r2SCAN+rVV10 gives a (120)-oriented NaTl₃Se₄ surface (space group P2/c, no. 13) a surface energy of 0.42 J/m2.
r2SCAN+rVV10 predicts that a (111)-oriented Sc₃SbS surface (space group Pnma, no. 62) has a surface energy of 1.29 J/m2.
DFT-r2SCAN gives a (100)-oriented Mg₁₅HgTe₈S₈ surface (space group C2, no. 5) a surface energy of 0.62 J/m2.
DFT-r2SCAN gives a (110)-oriented In₂MoO₆ surface (space group P4₂/mnm, no. 136) a surface energy of 0.82 J/m2.
DFT-r2SCAN predicts that the (10-12) surface of UCo4B (space group P6/mmm) has a surface energy of 2.33 J/m2.
DFT-r2SCAN gives the (100) surface of Al2S3 (space group Cc) (remark: may be polar) a surface energy of 0.66 J/m2.
DFT-r2SCAN predicts that a (611)-oriented Ca₃Rh₄Sn₄ surface (space group I4̄3m, no. 217) has a surface energy of 1.17 J/m2.
r2SCAN+rVV10 predicts that a (102̄)-oriented TiSe₃ surface (space group P2₁/m, no. 11) has a surface energy of 0.27 J/m2.
DFT-r2SCAN predicts that a (101̄3)-oriented WFe₂ surface (space group P6₃/mmc, no. 194) has a surface energy of 2.91 J/m2.
DFT-r2SCAN predicts that a (112̄2)-oriented Lu₅Ge₃ surface (space group P6₃/mcm, no. 193) has a surface energy of 1.37 J/m2.
r2SCAN+rVV10 gives a (120)-oriented Ta₄SiTe₄ surface (space group Pbam, no. 55) a surface energy of 0.18 J/m2.
r2SCAN+rVV10 predicts that the (20-1) surface of Sb4Te5S (space group Cm) has a surface energy of 0.32 J/m2.
DFT-r2SCAN predicts that the (100) surface of VSbO4 (space group I41md) has a surface energy of 0.89 J/m2.
DFT-r2SCAN predicts that a (110)-oriented Mn₃Ni₂₀P₆ surface (space group Fm3̄m, no. 225) has a surface energy of 1.95 J/m2.
DFT-r2SCAN predicts that a (210)-oriented Mo₂RhB₂ surface (space group Pnnm, no. 58) has a surface energy of 3.04 J/m2.
DFT-r2SCAN gives a (0001)-oriented Li₂CuAl₂ surface (space group R3̄m, no. 166) a surface energy of 0.72 J/m2.
DFT-r2SCAN gives a (101̄1)-oriented RbLi₆TaO₆ surface (space group R3̄m, no. 166) (remark: may be polar) a surface energy of 0.97 J/m2.
DFT-r2SCAN gives a (112̄1)-oriented Hf₃Ru₃SiAs₂ surface (space group P6̄2m, no. 189) a surface energy of 1.56 J/m2.
DFT-r2SCAN predicts that the (001) surface of Ti3W2O12 (space group Pbcn) has a surface energy of 0.52 J/m2.
DFT-r2SCAN predicts that a (102̄)-oriented EuGd₂BeO₅ surface (space group P2₁/c, no. 14) has a surface energy of 1.31 J/m2.
DFT-r2SCAN gives a (102)-oriented stannite Cu₂HgSiTe₄ surface a surface energy of 0.35 J/m2.
DFT-r2SCAN gives the (101) surface of SrCaHf2O6 (space group Imm2) a surface energy of 1.29 J/m2.
DFT-r2SCAN predicts that a (111)-oriented LuNiSi₂ surface (space group Cmcm, no. 63) (spin polarisation off) has a surface energy of 1.63 J/m2.
DFT-r2SCAN predicts that a (110)-oriented Tl₇AgTi₈W₈O₄₀F₈ surface (space group Cm, no. 8) (remark: perhaps lowered by a distortion) has a surface energy of 1.13 J/m2.
r2SCAN+rVV10 gives a (0001)-oriented Sc₂O surface (space group R3̄m, no. 166) a surface energy of 1.10 J/m2.
r2SCAN+rVV10 predicts that a (012̄)-oriented Sb₈Se₉S₃ surface (space group P1̄, no. 2) has a surface energy of 0.28 J/m2.
r2SCAN+rVV10 gives the (010) surface of Ag2HgGeSe3S (space group Pmn21) a surface energy of 0.27 J/m2.
DFT-PBEsol predicts that a (100)-oriented cubic antiperovskite MgNi₃C surface (spin polarisation off) has a surface energy of 1.83 J/m2.
DFT-r2SCAN predicts that a (001)-oriented FePd₄ surface (space group I4/m, no. 87) has a surface energy of 1.75 J/m2.
DFT-r2SCAN predicts that the (001) surface of Ta18PtGe11 (space group C2) has a surface energy of 1.92 J/m2.
DFT-r2SCAN gives a (022̄1)-oriented Ti₆Ga₂C surface (space group P3̄m1, no. 164) a surface energy of 1.87 J/m2.
DFT-r2SCAN gives a (101̄0)-oriented C40 TiSi₂ surface a surface energy of 1.92 J/m2.